Calculated properties

LDA run on wurtzite InP (space group #186) finished: elastic Debye temperature = 298.1 K [lab value: InP (zincblende, F-43m): Debye temperature = 321 K (300 K)]
PET-MAD-S 1.6 (machine-learned potential) run on orthorhombic Ga3PAsSb (space group #44) finished: elastic Debye temperature = 321.2 K
SevenNet-l3i5 (machine-learned potential) run on tetragonal Ba2TiRuO6 (space group #123) finished: elastic Debye temperature = 497.9 K
r2SCAN run on Al3NP2 (space group I-4m2) finished: elastic Debye temperature = 639.4 K